DFT results

1. Al₃Ga₄InO₁₂ in P3̄m1: PBE (remark: doubtful: the cell and its end members may not have kept one structure) E_mix (ref. InGaO₃ and AlGaO₃, both P63/mmc) 25.85 meV atom⁻¹